First-principles data

Calculations on H at an interstitial site near the interface between (1-100)-oriented 4H-SiC and its SiO2 overlayer (depth of 1.7 Å in amorphous SiO2 from interface 1, 1 O neighbor(s) in charge state +1, 1 O neighbor(s) in charge state -1) with TASK (remark: one site in one model; its rebonding leaves an atom further out short of a bond; involves a charge that breaks a bond of the interface's own; the H stays a proton, with its electrons on the stack's own atoms; the same calculation in HSE06 missed its lab check) yield an effective correlation energy U (charge 0) of 1.16 eV.